Simulation summary

amorphous InGaZnO4, In atom (bonded to 6 O; 3.41 Å from the defect) at an O vacancy holding one H (charge +1; as H on metal; the missing O was bonded to 1 In and 3 Ga; nearest metals Ga at 2.0 Å, Ga at 2.3 Å, Ga at 2.4 Å, In at 2.5 Å and Ga at 3.7 Å) by r²SCAN (remark: such values missed their lab check, which had only other elements; a learned potential made the glass; the sign means little, as η is near 1) → quadrupole coupling C_Q of ¹¹⁵In 175 MHz, field-gradient asymmetry η 0.93